Simulation summary

Q: What does DFT-r2SCAN give for YFe4P2 (P42/mnm)?
A: The 4d-projected local density of states at the Fermi level per eV per yttrium atom is 0.22, the 3d-projected local density of states at the Fermi level per eV per iron atom is 0.68 and the 3p-projected local density of states at the Fermi level per eV per phosphorus atom is 0.11.

Task: estimate the DFT-r2SCAN result for Sc3CoPd2 (P4/mmm).
Answer: first-neighbor distance r(Sc–Co) 2.75 Å and first-neighbor distance r(Sc–Pd) 2.82 Å

Q: What does DFT-r2SCAN give for Ruddlesden-Popper K3Zn2F7?
A: The CBM effective mass is 0.52 m0.

Task: estimate the DFT-r2SCAN result for Pd5AgZn6 (Cmmm).
Answer: absorptive part ε2 of the interband dielectric function averaged from 800 to 2500 nm 15

Q: What does DFT-r2SCAN give for Mg4TiNb3N8 (R-3m)?
A: The wavelength of the dip in R(λ) is 700 nm and the R at the reflectance dip is 8 %.

Task: estimate the DFT-r2SCAN result for AgPdO2 (C2/m).
Answer: elastic tensor component C11 270 GPa, elastic tensor component C12 89.9 GPa, elastic tensor component C13 96.1 GPa, elastic tensor component C22 215 GPa, elastic tensor component C23 44.0 GPa and elastic tensor component C33 97.7 GPa

Task: estimate the DFT-r2SCAN result for EuBe2P2 (P-3m1).
Answer: Im ε_inter at ħω = 0.5 eV 15, Im ε_inter at ħω = 0.75 eV 9.0, Im ε_inter at ħω = 1 eV 5.2, Im ε_inter at ħω = 1.25 eV 3.4, Im ε_inter at ħω = 1.5 eV 2.7 and Im ε_inter at ħω = 2 eV 2.6

Task: estimate the DFT-r2SCAN result for LaPdAlGe2 (I-4m2).
Answer: σ_abs/V for a small spherical nanoparticle in water at λ = 400–700 nm 13 μm²/μm³ and σ_abs/V for a small spherical nanoparticle in water at λ = 700–1350 nm 6.0 μm²/μm³

Task: estimate the DFT-r2SCAN result for CaPt2Zn2 (I4/mmm).
Answer: mean Ca Bader volume 13.6 Å^3, mean Pt Bader volume 24.7 Å^3 and mean Zn Bader volume 14.4 Å^3

Task: estimate the DFT-r2SCAN result for Sr4Ag2O (I4/mmm).
Answer: 4d-projected local density of states at the Fermi level per eV per strontium atom 0.39, 4d-projected local density of states at the Fermi level per eV per silver atom 0.015 and 2p-projected local density of states at the Fermi level per eV per oxygen atom 0.034

Task: estimate the DFT-r2SCAN result for the Mössbauer signal from 99Ru nuclei in BaRuZn3 (Pm-3m).
Answer: chemical isomer shift of Ru relative to ruthenium metal -0.31 mm/s and eQV_zz(Ru) 0.00 mm/s

Q: What does DFT-r2SCAN give for SrCa19 (P4/mmm)?
A: The density of states at the Fermi energy is 1.24 per eV per atom.